When the gas-phase reaction TaCl4(NHMe) → TaCl4 + NHMe is calculated with a collision-limit estimate on ωB97M(2)//PBE0-D3(BJ) (remark: not checked against measurements), the upper-bound log10 k(p→∞) at 200 °C, with k in s⁻¹ is -18.4, the upper-bound log10 k(p→∞) at 300 °C, with k in s⁻¹ is -11.9 and the upper-bound log10 k(p→∞) at 400 °C, with k in s⁻¹ is -7.4.

We ran a collision-limit estimate on CCSD(T)//PBE0-D3(BJ) on the gas-phase reaction [AlH2I]2 → 2 AlH2I (remark: not checked against measurements) and found that its upper-bound log10 k(p→∞) at 200 °C, with k in s⁻¹ is 4.6, its upper-bound log10 k(p→∞) at 300 °C, with k in s⁻¹ is 7.0 and its upper-bound log10 k(p→∞) at 400 °C, with k in s⁻¹ is 8.7.

We ran a collision-limit estimate on ωB97M-V//PBE0-D3(BJ) on the gas-phase reaction MoO2(acac)2 → MoO2(acac) + acac (acac: acetylacetonato) (remark: not checked against measurements) and found that its upper-bound log10 k(p→∞) at 200 °C, with k in s⁻¹ is -11.5, its upper-bound log10 k(p→∞) at 300 °C, with k in s⁻¹ is -5.8 and its upper-bound log10 k(p→∞) at 400 °C, with k in s⁻¹ is -1.8.

We ran a collision-limit estimate on ωB97M(2)//PBE0-D3(BJ) on the gas-phase reaction MoPhF5 → MoF5 + Ph (remark: not checked against measurements) and found that its upper-bound log10 k(p→∞) at 200 °C, with k in s⁻¹ is 3.0, its upper-bound log10 k(p→∞) at 300 °C, with k in s⁻¹ is 5.9 and its upper-bound log10 k(p→∞) at 400 °C, with k in s⁻¹ is 7.9.

When the gas-phase reaction SnMe(OH)3 → Sn(OH)3 + Me is calculated with a collision-limit estimate on CCSD(T)//PBE0-D3(BJ) (remark: not checked against measurements), the upper-bound log10 k(p→∞) at 200 °C, with k in s⁻¹ is -13.9, the upper-bound log10 k(p→∞) at 300 °C, with k in s⁻¹ is -8.3 and the upper-bound log10 k(p→∞) at 400 °C, with k in s⁻¹ is -4.3.

When the gas-phase reaction ZnCl(NMe2) → ZnCl + NMe2 is calculated with a collision-limit estimate on PBE0-D3(BJ) (remark: not checked against measurements), the upper-bound log10 k(p→∞) at 200 °C, with k in s⁻¹ is -10.2, the upper-bound log10 k(p→∞) at 300 °C, with k in s⁻¹ is -5.2 and the upper-bound log10 k(p→∞) at 400 °C, with k in s⁻¹ is -1.7.

We ran a collision-limit estimate on PBE0-D3(BJ) on the gas-phase reaction Ti(nPr)4 → Ti(nPr)3 + nPr (remark: not checked against measurements) and found that its upper-bound log10 k(p→∞) at 200 °C, with k in s⁻¹ is -7.0, its upper-bound log10 k(p→∞) at 300 °C, with k in s⁻¹ is -2.2 and its upper-bound log10 k(p→∞) at 400 °C, with k in s⁻¹ is 1.1.

When the gas-phase reaction GeCl3(hmds) → GeCl3 + hmds (hmds: bis(trimethylsilyl)amido) is calculated with a collision-limit estimate on CCSD(T)//PBE0-D3(BJ) (remark: not checked against measurements), the upper-bound log10 k(p→∞) at 200 °C, with k in s⁻¹ is -20.9, the upper-bound log10 k(p→∞) at 300 °C, with k in s⁻¹ is -13.6 and the upper-bound log10 k(p→∞) at 400 °C, with k in s⁻¹ is -8.4.

We ran a collision-limit estimate on r2SCAN-D4//PBE0-D3(BJ) on the gas-phase reaction Ni(CO)3(NH3) → Ni(CO)2(NH3) + CO (remark: not checked against measurements) and found that its upper-bound log10 k(p→∞) at 200 °C, with k in s⁻¹ is 3.5, its upper-bound log10 k(p→∞) at 300 °C, with k in s⁻¹ is 6.1 and its upper-bound log10 k(p→∞) at 400 °C, with k in s⁻¹ is 7.9.

We ran a collision-limit estimate on CCSD(T)//PBE0-D3(BJ) on the gas-phase reaction NbF4(NMe2) → NbF4 + NMe2 (remark: not checked against measurements) and found that its upper-bound log10 k(p→∞) at 200 °C, with k in s⁻¹ is -14.7, its upper-bound log10 k(p→∞) at 300 °C, with k in s⁻¹ is -8.7 and its upper-bound log10 k(p→∞) at 400 °C, with k in s⁻¹ is -4.6.

We ran a collision-limit estimate on ωB97M(2)//PBE0-D3(BJ) on the gas-phase reaction Ti(NMe2)3(OH) → Ti(NMe2)3 + OH (remark: not checked against measurements) and found that its upper-bound log10 k(p→∞) at 200 °C, with k in s⁻¹ is -37.1, its upper-bound log10 k(p→∞) at 300 °C, with k in s⁻¹ is -27.7 and its upper-bound log10 k(p→∞) at 400 °C, with k in s⁻¹ is -21.0.

When the gas-phase reaction MoCl5Br → MoCl5 + Br is calculated with a collision-limit estimate on PBE0-D3(BJ) (remark: not checked against measurements), the upper-bound log10 k(p→∞) at 200 °C, with k in s⁻¹ is 9.5, the upper-bound log10 k(p→∞) at 300 °C, with k in s⁻¹ is 10.8 and the upper-bound log10 k(p→∞) at 400 °C, with k in s⁻¹ is 11.7.

When the gas-phase reaction Ga(EtCp)3 → Ga(EtCp)2 + EtCp is calculated with a collision-limit estimate on PBE0-D3(BJ) (remark: not checked against measurements), the upper-bound log10 k(p→∞) at 200 °C, with k in s⁻¹ is -5.9, the upper-bound log10 k(p→∞) at 300 °C, with k in s⁻¹ is -1.0 and the upper-bound log10 k(p→∞) at 400 °C, with k in s⁻¹ is 2.4.

When the gas-phase reaction [Al(SiMe3)3]2 → 2 Al(SiMe3)3 is calculated with a collision-limit estimate on ωB97M-V//PBE0-D3(BJ) (remark: not checked against measurements), the upper-bound log10 k(p→∞) at 200 °C, with k in s⁻¹ is 10.3 and the upper-bound log10 k(p→∞) at 300 °C, with k in s⁻¹ is 12.7.

When the gas-phase reaction LaEtCl2 → LaCl2 + Et is calculated with a collision-limit estimate on CCSD(T)//PBE0-D3(BJ) (remark: not checked against measurements), the upper-bound log10 k(p→∞) at 200 °C, with k in s⁻¹ is -10.5, the upper-bound log10 k(p→∞) at 300 °C, with k in s⁻¹ is -5.3 and the upper-bound log10 k(p→∞) at 400 °C, with k in s⁻¹ is -1.7.

When the gas-phase reaction InMe2Et → InMe2 + Et is calculated with a collision-limit estimate on PBE0-D3(BJ) (remark: not checked against measurements), the upper-bound log10 k(p→∞) at 200 °C, with k in s⁻¹ is -6.7, the upper-bound log10 k(p→∞) at 300 °C, with k in s⁻¹ is -2.2 and the upper-bound log10 k(p→∞) at 400 °C, with k in s⁻¹ is 0.9.